Formula & Space group & Case & Functional & E$_{surf}$ [J/m2] \\
\hline
intermetallic Ta$_2$Co$_3$Cu$_3$ (010) & #8 & film thickness 7.2 Å & PET-OMat-S (machine-learned potential) & 2.29 \\